Simulation summary

| crystal | symmetry | case | theory | remark | ionization energy [eV] |
|---|---|---|---|---|---|
| gamma-copper(I) chloride(110) surface | - | - | r2SCAN | - | 5.33 |
| Pb2Te3O8 | Cmcm | (100) surface | r2SCAN | - | 5.73 |
| hexagonal LiPF₆·3H₂O(10-10) surface | P6₃mc, #186 | - | r2SCAN+rVV10 | - | 8.75 |
| tetragonal Na₃PaO₄(100) surface | I4/mmm, #139 | - | r2SCAN | - | 3.84 |
| rhombohedral TlLaS₂(0001) surface | R-3m, #166 | - | r2SCAN | - | 4.83 |
| tetragonal Sr₂CaBN₃(110) surface | P4/mmm, #123 | - | r2SCAN | - | 2.61 |
| L11 silver antimony telluride(01-15) surface | - | - | r2SCAN | - | 4.57 |
| orthorhombic Ag₂PbSeS₂(110) surface | Cmc2₁, #36 | - | r2SCAN+rVV10 | - | 5.17 |
| rhombohedral barium orthovanadate(0001) surface | R-3m, #166 | - | r2SCAN | - | 4.72 |
| tetragonal CsKTe(001) surface | P4/nmm, #129 | - | r2SCAN+rVV10 | - | 3.24 |
| monoclinic Ca₂NiTeO₆(011) surface | P2₁/c, #14 | - | r2SCAN+U | - | 5.39 |
| orthorhombic Be₂PN₃(100) surface | Cmc2₁, #36 | - | r2SCAN | - | 6.45 |
| Han purple (BaCuSi₂O₆) | I4/mmm, #139 | (001) surface | r2SCAN | - | 3.46 |
| ZnAlAsTe | R3m | (11-20) surface | r2SCAN+rVV10 | - | 5.44 |
| monoclinic YScSiO₅(10-1) surface | C2/c, #15 | - | r2SCAN | - | 7.08 |
| rhombohedral Ga₃O₃N(10-10) surface | R-3m, #166 | - | r2SCAN+rVV10 | - | 7.00 |
| frankdicksonite (barium fluoride) | - | (111) surface | r2SCAN | - | 7.64 |
| orthorhombic CuScSnS₃(010) surface | Cmc2₁, #36 | - | r2SCAN | - | 4.64 |
| orthorhombic tetraindium tritelluride(010) surface | Pnnm, #58 | - | r2SCAN+rVV10 | - | 4.86 |
| orthorhombic Y₃InSe₆(110) surface | Cmc2₁, #36 | - | r2SCAN+rVV10 | - | 5.80 |
| rhombohedral NaSbTe₂(10-14) surface | R-3m, #166 | - | r2SCAN+rVV10 | - | 4.71 |
| tetragonal Mg₄Te₃Se(114) surface | P-4m2, #115 | - | r2SCAN+rVV10 | - | 6.14 |
| orthorhombic Bi₂SeS₂(100) surface | Pnma, #62 | - | r2SCAN+rVV10 | - | 5.62 |
| orthorhombic Hg₂ZnS₃(010) surface | Imm2, #44 | - | r2SCAN+rVV10 | - | 5.94 |
| trigonal RbK₂TbV₂O₈(0001) surface | P-3m1, #164 | - | r2SCAN | 4f levels left out | 6.18 |
| orthorhombic Cs₂Te₅(010) surface | Cmcm, #63 | - | r2SCAN | - | 3.64 |
| YCuS2 | P63/mmc | (0001) surface | r2SCAN | - | 5.55 |
| monoclinic CdZn₂Te₃(010) surface | Cc, #9 | - | r2SCAN+rVV10 | - | 5.42 |
| monoclinic CdZn₂S₃(010) surface | Cc, #9 | - | r2SCAN | - | 6.22 |
| orthorhombic Ba₃Cu₄As₄(310) surface | Immm, #71 | - | r2SCAN | - | 2.32 |
| hexagonal SrGaAsO(10-10) surface | P6₃mc, #186 | - | r2SCAN | - | 4.21 |
| cubic BiRhTe(100) surface | P2₁3, #198 | - | r2SCAN | - | 4.67 |